NiSO4 [Pnma], temperature: 300 / Boltzmann equation in the hybrid HSE06 / phonon ⟨Γ/ω⟩ at 300 K (HSE06, BTE): 4.28 % / wave-like tunneling fraction of κ_L at 300 K from the Boltzmann transport equation with HSE06: 18.85 %